Simulation summary

[HSE06 on r2SCAN geometries] Si-doped GaAs (F-43m, 6.25% of Ga sites substituted, 1.4×10²¹ cm⁻³), neutral dopants in a periodic supercell, undoped r2SCAN lattice parameters, without SOC (remark: not checked against measurements): band velocity relative to the undoped band's (corrected for the array's band folding, at the Fermi surface) = 1, spectral weight kept by the unfolded band (at the Fermi surface) = 91 %, share of the band on Si (at the Fermi surface) = 7.3 %, share of the band on the replaced atom before doping (at the Fermi surface) = 3.9 %
[HSE06 on r2SCAN geometries] Ge (Fd-3m) with Si on 1.85% of the Ge sites (8.1×10²⁰ cm⁻³), periodic array of neutral dopants, at the undoped r2SCAN lattice, no spin-orbit coupling, conduction band edge taken at L (remark: not checked against measurements): band velocity relative to the undoped band's (corrected for the array's band folding, conduction band, at the level that one electron per dopant would reach) = 0.99, spectral weight kept by the unfolded band (conduction band, at the level that one electron per dopant would reach) = 100 %, share of the band on Si (conduction band, at the level that one electron per dopant would reach) = 1.7 %, share of the band on the replaced atom before doping (conduction band, at the level that one electron per dopant would reach) = 1.9 %
[r2SCAN] Si3Ge (P-4m2) doped with indium to 1.9×10²⁰ cm⁻³ (1.56% of the germanium sites), ordered-alloy model without spin-orbit coupling, periodic arrangement of neutral dopant atoms, undoped bulk r2SCAN cell dimensions (remark: not checked against measurements; the mass is rough, as the band is strongly mixed): band velocity relative to the undoped band's (corrected for the array's band folding, at the Fermi surface) = 0.94
[LAK on r2SCAN geometries] monoclinic β polymorph of Ga2O3 (C2/m) with O-site Br doping (site fraction 5.56%, dopant density 3.2×10²¹/cm³), periodic array of neutral dopants, site beside 3 Ga (1 of them tetrahedral), at the undoped r2SCAN lattice, no spin-orbit coupling (remark: not checked against measurements; forms that distort the whole host were lower): band velocity relative to the undoped band's (corrected for the array's band folding, at the Fermi surface) = 0.90, spectral weight kept by the unfolded band (at the Fermi surface) = 74 %, share of the band on Br (at the Fermi surface) = 2.1 %, share of the band on the replaced atom before doping (at the Fermi surface) = 3.2 %